{"compound": "Ba2Cu3AgO4", "space_group": "C2/m", "method": "DFT (r2SCAN)", "hole mass (harmonic mean over directions) [m_e]": 1.052, "median energy of the optical transitions [eV]": 5.338, "energy of mixing from BaCu2O2 and BaAg2O2 in the I41/amd structure [meV/atom]": -3.380}
{"compound": "Mn2Ga2Si (0001)", "space_group": "#164", "system": "d_slab = 14.9 Å", "method": "PBEsol+DMFT", "largest lasting moment of a d shell in the paramagnet [μB]": 2.916, "largest instantaneous moment of a d shell [μB]": 3.209}
{"compound": "HfGe2", "space_group": "Cmcm", "system": "(100) surface, 9.5 Å film", "method": "WC", "remark": "doubtful: the cell's symmetry or starting geometry may have kept it from a lower structure", "work function [eV]": 4.51}
{"compound": "PtPd2Cu (010)", "space_group": "#63", "system": "d_slab = 7.7 Å", "method": "r²SCAN+rVV10", "work function [eV]": 5.23}
{"compound": "Ba2MgB2S6 (100)", "space_group": "#12", "system": "d_slab = 5.0 Å", "method": "DFT (LDA)", "remark": "doubtful: it includes the strain energy of another functional's geometry", "surface energy [J/m²]": 0.58}
{"compound": "Nb15Ru", "space_group": "#221", "method": "DFT (r2SCAN)", "lattice constant a [Å]": 6.559}
{"compound": "Sc2TiRh5B2", "space_group": "#127", "system": "tantalum at the scandium position, site fraction 1/8", "method": "DFT-PBEsol", "substitution energy [eV]": 1.72}
{"compound": "Pb4Cd2Se5Te", "space_group": "P-3m1", "system": "(10-10) surface, 11.0 Å film", "method": "TASK", "electron affinity [eV]": 3.82}
{"compound": "SrCa2Zn2 (100)", "space_group": "#139", "system": "d_slab = 7.4 Å", "method": "DFT-PBEsol", "work function [eV]": 2.73}
{"compound": "dihafnium sulfide", "space_group": "#194", "system": "iridium at the hafnium position, site fraction 1/16", "method": "DFT-PBEsol", "substitution energy [eV]": 0.96}
{"compound": "SrCuMnTe3", "space_group": "P21/m", "system": "(001) surface, 9.0 Å film", "method": "r²SCAN+rVV10", "work function [eV]": 5.23}
{"compound": "La2YLuO4Te2", "space_group": "#38", "method": "DFT-PBEsol", "hole mass (harmonic mean over directions) [m_e]": 0.462, "shear modulus (Hill average) [GPa]": 33.49, "Young's modulus (Hill average) [GPa]": 88.21, "highest zone-centre vibration of the computed cell [cm⁻¹]": 559.6, "energy of mixing from LaYO2Te and LaLuO2Te in the I4mm structure [meV/atom]": -0.068, "Poisson's ratio (Hill average)": 0.317}